SnPdSr [P6̄2m]; DFT-r2SCAN; bare conduction-electron plasma energy Ep 3.84 eV; lowest bare plasma energy over all polarisations 3.41 eV; lowest plasmon energy 12.04 eV; plasmonic quality factor −ε1/ε2 at 633 nm 0.13; opaque-surface solar absorptance α_sol 45 %; daylight transmittance of a 10 nm film 34 %
IrFe₄Zr₅ [P4/mmm]; DFT-r2SCAN; bare conduction-electron plasma energy Ep 4.09 eV; lowest bare plasma energy over all polarisations 2.27 eV; lowest plasmon energy 15.58 eV; opaque-surface solar absorptance α_sol 43 %; daylight transmittance of a 10 nm film 24 %; bandwidth of hyperbolic dispersion 0.00 eV
TiNiPt2 [I4/mmm]; DFT-r2SCAN; bare conduction-electron plasma energy Ep 4.06 eV; lowest bare plasma energy over all polarisations 3.77 eV; lowest plasmon energy 10.93 eV; opaque-surface solar absorptance α_sol 40 %; daylight transmittance of a 10 nm film 9 %; bandwidth of hyperbolic dispersion 0.00 eV
TaTiSe₄ [C2/m]; r2SCAN+rVV10; bare conduction-electron plasma energy Ep 3.47 eV; lowest bare plasma energy over all polarisations 1.23 eV; lowest plasmon energy 20.48 eV; opaque-surface solar absorptance α_sol 59 %; daylight transmittance of a 10 nm film 59 %; bandwidth of hyperbolic dispersion 0.22 eV
ZrCuGa [P63/mmc]; DFT-r2SCAN; bare conduction-electron plasma energy Ep 4.47 eV; lowest bare plasma energy over all polarisations 4.39 eV; opaque-surface solar absorptance α_sol 50 %; daylight transmittance of a 10 nm film 35 %; average interband dielectric loss factor ε″ over the 800–2500 nm band 16
Mg₈Sr₃Ba [R3m]; DFT-r2SCAN; bare conduction-electron plasma energy Ep 3.47 eV; lowest bare plasma energy over all polarisations 3.38 eV; lowest plasmon energy 9.35 eV; plasmonic quality factor −ε1/ε2 at 633 nm 1.8; opaque-surface solar absorptance α_sol 26 %; daylight transmittance of a 10 nm film 51 %
Mg₃Ca₂Sr₂ [Cmmm]; DFT-r2SCAN; bare conduction-electron plasma energy Ep 4.31 eV; lowest bare plasma energy over all polarisations 4.17 eV; lowest plasmon energy 8.71 eV; plasmonic quality factor −ε1/ε2 at 633 nm 0.67; opaque-surface solar absorptance α_sol 32 %; daylight transmittance of a 10 nm film 46 %
Ag₃YLa [Cmcm]; DFT-r2SCAN; bare conduction-electron plasma energy Ep 3.49 eV; lowest bare plasma energy over all polarisations 2.98 eV; lowest plasmon energy 10.56 eV; plasmonic quality factor −ε1/ε2 at 633 nm 0.73; opaque-surface solar absorptance α_sol 34 %; daylight transmittance of a 10 nm film 41 %
MnCo3 [Immm]; DFT-r2SCAN; bare conduction-electron plasma energy Ep 6.18 eV; lowest bare plasma energy over all polarisations 5.70 eV; lowest plasmon energy 8.83 eV; opaque-surface solar absorptance α_sol 37 %; daylight transmittance of a 10 nm film 20 %; bandwidth of hyperbolic dispersion 0.00 eV
AlIrCoFe [F4̄3m]; DFT-r2SCAN; bare conduction-electron plasma energy Ep 5.21 eV; lowest plasmon energy 19.55 eV; opaque-surface solar absorptance α_sol 45 %; daylight transmittance of a 10 nm film 12 %; average interband dielectric loss factor ε″ over the 800–2500 nm band 11
NiSbTe [P2₁/c]; DFT-r2SCAN; bare conduction-electron plasma energy Ep 3.96 eV; lowest bare plasma energy over all polarisations 3.52 eV; lowest plasmon energy 17.47 eV; opaque-surface solar absorptance α_sol 42 %; daylight transmittance of a 10 nm film 18 %; bandwidth of hyperbolic dispersion 0.00 eV
Pd₉Sr₂Ba [R3̄m]; DFT-r2SCAN; bare conduction-electron plasma energy Ep 2.69 eV; lowest bare plasma energy over all polarisations 2.00 eV; lowest plasmon energy 8.48 eV; opaque-surface solar absorptance α_sol 44 %; daylight transmittance of a 10 nm film 25 %; bandwidth of hyperbolic dispersion 0.00 eV
CuSi₃P₄ [Fmm2]; DFT-r2SCAN; bare conduction-electron plasma energy Ep 3.78 eV; lowest bare plasma energy over all polarisations 1.68 eV; lowest plasmon energy 1.72 eV; energy width of the transparent range above the plasmon 0.00 eV; opaque-surface solar absorptance α_sol 60 %; daylight transmittance of a 10 nm film 51 %
ScFe3C [Pm-3m]; DFT-r2SCAN; bare conduction-electron plasma energy Ep 2.72 eV; lowest plasmon energy 12.60 eV; opaque-surface solar absorptance α_sol 51 %; daylight transmittance of a 10 nm film 31 %; average interband dielectric loss factor ε″ over the 800–2500 nm band 24
Ga₅Ni [I4/mcm]; DFT-r2SCAN; bare conduction-electron plasma energy Ep 5.09 eV; lowest bare plasma energy over all polarisations 3.79 eV; lowest plasmon energy 14.84 eV; plasmonic quality factor −ε1/ε2 at 633 nm 0.25; opaque-surface solar absorptance α_sol 29 %; daylight transmittance of a 10 nm film 8 %
GaRhRuNb [I4̄m2]; DFT-r2SCAN; bare conduction-electron plasma energy Ep 4.48 eV; lowest bare plasma energy over all polarisations 1.77 eV; lowest plasmon energy 14.91 eV; opaque-surface solar absorptance α_sol 44 %; daylight transmittance of a 10 nm film 14 %; bandwidth of hyperbolic dispersion 0.82 eV